First-principles data

We ran r2SCAN meta-GGA on tetragonal AgPt9Mn2 [No. 123] (remark: metallic, and in good metals electrons carry most of the heat) and found that its ratio of bulk modulus to shear modulus is 2.93, its longitudinal speed of sound is 4.25 km/s, its sound velocity vT (shear mode) is 2.06 km/s, its average sound velocity is 2.31 km/s, its Debye characteristic temperature is 278 K and its minimum lattice thermal conductivity κ_min is 0.76 W m-1 K-1.
When monoclinic CaSr5S6 [No. 12] is calculated with r2SCAN+rVV10, the ratio of bulk modulus to shear modulus is 1.50, the longitudinal speed of sound is 5.47 km/s, the sound velocity vT (shear mode) is 3.25 km/s, the average sound velocity is 3.60 km/s, the Debye characteristic temperature is 359 K and the minimum lattice thermal conductivity κ_min is 0.75 W m-1 K-1.
When trigonal BiPtNi [No. 164] is calculated with r2SCAN+rVV10 (remark: metallic, and in good metals electrons carry most of the heat), the ratio of bulk modulus to shear modulus is 2.41, the longitudinal speed of sound is 2.83 km/s, the sound velocity vT (shear mode) is 1.46 km/s, the average sound velocity is 1.64 km/s, the Debye characteristic temperature is 181 K and the minimum lattice thermal conductivity κ_min is 0.44 W m-1 K-1.
When tetragonal AlInPd2Ni2Zr2 [No. 115] is calculated with r2SCAN meta-GGA (remark: metallic, and in good metals electrons carry most of the heat), the ratio of bulk modulus to shear modulus is 4.12, the longitudinal speed of sound is 4.96 km/s, the sound velocity vT (shear mode) is 2.12 km/s, the average sound velocity is 2.40 km/s, the Debye characteristic temperature is 283 K and the minimum lattice thermal conductivity κ_min is 0.81 W m-1 K-1.
We ran r2SCAN meta-GGA on monoclinic AlLi4KO4 [No. 14] and found that its ratio of bulk modulus to shear modulus is 1.61, its longitudinal speed of sound is 7.21 km/s, its sound velocity vT (shear mode) is 4.20 km/s, its average sound velocity is 4.66 km/s, its Debye characteristic temperature is 626 K and its minimum lattice thermal conductivity κ_min is 1.8 W m-1 K-1.
When cubic CuBi5S8 [No. 216] is calculated with r2SCAN+rVV10, the ratio of bulk modulus to shear modulus is 9.79, the longitudinal speed of sound is 3.39 km/s, the sound velocity vT (shear mode) is 1.02 km/s, the average sound velocity is 1.16 km/s, the Debye characteristic temperature is 116 K and the minimum lattice thermal conductivity κ_min is 0.34 W m-1 K-1.
We ran r2SCAN meta-GGA on hexagonal AlIn2Y6 [No. 189] (remark: metallic, and in good metals electrons carry most of the heat) and found that its ratio of bulk modulus to shear modulus is 2.15, its longitudinal speed of sound is 4.17 km/s, its sound velocity vT (shear mode) is 2.24 km/s, its average sound velocity is 2.50 km/s, its Debye characteristic temperature is 242 K and its minimum lattice thermal conductivity κ_min is 0.51 W m-1 K-1.
When KRuTeO6 [P312] is calculated with r2SCAN meta-GGA, the ratio of bulk modulus to shear modulus is 2.08, the longitudinal speed of sound is 4.72 km/s, the sound velocity vT (shear mode) is 2.56 km/s, the average sound velocity is 2.85 km/s, the Debye characteristic temperature is 341 K and the minimum lattice thermal conductivity κ_min is 0.88 W m-1 K-1.
We ran r2SCAN meta-GGA on La2Au4GaAl3 [P-4m2] (remark: metallic, and in good metals electrons carry most of the heat) and found that its ratio of bulk modulus to shear modulus is 2.59, its longitudinal speed of sound is 4.01 km/s, its sound velocity vT (shear mode) is 2.02 km/s, its average sound velocity is 2.27 km/s, its Debye characteristic temperature is 246 K and its minimum lattice thermal conductivity κ_min is 0.59 W m-1 K-1.
We ran r2SCAN meta-GGA on tetragonal MnFe2Si [No. 123] (remark: metallic, and in good metals electrons carry most of the heat) and found that its ratio of bulk modulus to shear modulus is 2.09, its longitudinal speed of sound is 6.71 km/s, its sound velocity vT (shear mode) is 3.63 km/s, its average sound velocity is 4.05 km/s, its Debye characteristic temperature is 532 K and its minimum lattice thermal conductivity κ_min is 1.5 W m-1 K-1.
When orthorhombic Ga3Ni5Ge2 [No. 63] is calculated with r2SCAN meta-GGA (remark: metallic, and in good metals electrons carry most of the heat), the ratio of bulk modulus to shear modulus is 2.05, the longitudinal speed of sound is 5.64 km/s, the sound velocity vT (shear mode) is 3.07 km/s, the average sound velocity is 3.42 km/s, the Debye characteristic temperature is 436 K and the minimum lattice thermal conductivity κ_min is 1.2 W m-1 K-1.
When orthorhombic Al6Cu2Ni [No. 71] is calculated with r2SCAN meta-GGA (remark: metallic, and in good metals electrons carry most of the heat), the ratio of bulk modulus to shear modulus is 1.85, the longitudinal speed of sound is 6.79 km/s, the sound velocity vT (shear mode) is 3.80 km/s, the average sound velocity is 4.23 km/s, the Debye characteristic temperature is 506 K and the minimum lattice thermal conductivity κ_min is 1.3 W m-1 K-1.
We ran r2SCAN meta-GGA on YCuS2 [Pnma] and found that its ratio of bulk modulus to shear modulus is 2.43, its longitudinal speed of sound is 5.25 km/s, its sound velocity vT (shear mode) is 2.71 km/s, its average sound velocity is 3.03 km/s, its Debye characteristic temperature is 329 K and its minimum lattice thermal conductivity κ_min is 0.79 W m-1 K-1.
When rhombohedral Al3Co8Mn4Ge [No. 166] is calculated with r2SCAN meta-GGA (remark: metallic, and in good metals electrons carry most of the heat), the ratio of bulk modulus to shear modulus is 1.71, the longitudinal speed of sound is 6.81 km/s, the sound velocity vT (shear mode) is 3.90 km/s, the average sound velocity is 4.34 km/s, the Debye characteristic temperature is 574 K and the minimum lattice thermal conductivity κ_min is 1.6 W m-1 K-1.
When monoclinic Ni4MoV [No. 12] is calculated with r2SCAN meta-GGA (remark: metallic, and in good metals electrons carry most of the heat), the ratio of bulk modulus to shear modulus is 2.42, the longitudinal speed of sound is 6.46 km/s, the sound velocity vT (shear mode) is 3.33 km/s, the average sound velocity is 3.73 km/s, the Debye characteristic temperature is 491 K and the minimum lattice thermal conductivity κ_min is 1.4 W m-1 K-1.
When cubic Be2CsF5 [No. 213] is calculated with r2SCAN meta-GGA, the ratio of bulk modulus to shear modulus is 2.42, the longitudinal speed of sound is 3.44 km/s, the sound velocity vT (shear mode) is 1.78 km/s, the average sound velocity is 1.99 km/s, the Debye characteristic temperature is 238 K and the minimum lattice thermal conductivity κ_min is 0.63 W m-1 K-1.